## H at a (112̄3)[11̄00] STGB in hcp Ru, interstitial occupancy, solute areal density of 3.63×10¹⁴ cm⁻²
r2SCAN results
remark: the solute changed the boundary's structure
minimum H-Ru distance: 1.86 Å
Bader partial charge on the H solute: -0.19 e
normal expansion relative to the clean grain boundary: 0.06 Å